First-principles data

formula & space group & functional & result \\
\hline
monoclinic Na$_{2}$FeSO$_{4}$F$_{3}$ & P2$_{1}$/m & r2SCAN+U & average QTAIM charge of Na 0.91 e; average QTAIM charge of Fe 2.11 e; average QTAIM charge of S 4.09 e; average QTAIM charge of O -1.42 e; average QTAIM charge of F -0.78 e \\
hexagonal FrAs$_{4}$O$_{6}$Cl & P6/mmm & r2SCAN+rVV10 & average QTAIM charge of Fr 0.93 e; average QTAIM charge of As 1.78 e; average QTAIM charge of O -1.21 e; average QTAIM charge of Cl -0.76 e \\
orthorhombic Zr$_{2}$K$_{2}$O$_{5}$ & Pnna & r²SCAN & average QTAIM charge of K 0.84 e; average QTAIM charge of Zr 2.62 e; average QTAIM charge of O -1.39 e \\
tetragonal AlZnPd$_{2}$La & I$\bar{4}$m2 & r²SCAN & average QTAIM charge of La 1.59 e; average QTAIM charge of Pd -1.59 e; average QTAIM charge of Zn 0.13 e; average QTAIM charge of Al 1.46 e \\
tetragonal Zn$_{4}$Cu$_{3}$Ru & P4/mmm & r²SCAN & average QTAIM charge of Ru -0.50 e; average QTAIM charge of Cu -0.12 e; average QTAIM charge of Zn 0.21 e \\
triclinic C$_{10}$H$_{12}$O$_{8}$ & P$\bar{1}$ & r2SCAN+rVV10 & average QTAIM charge of C 0.85 e; average QTAIM charge of H 0.08 e; average QTAIM charge of O -1.18 e \\
tetragonal Pt$_{2}$ScCa & P4/mmm & r²SCAN & average QTAIM charge of Ca 1.36 e; average QTAIM charge of Sc 1.68 e; average QTAIM charge of Pt -1.52 e \\
orthorhombic Rh$_{6}$Ca$_{3}$Ge$_{5}$ & Pmmn & r²SCAN & average QTAIM charge of Ca 1.41 e; average QTAIM charge of Rh -0.69 e; average QTAIM charge of Ge -0.02 e \\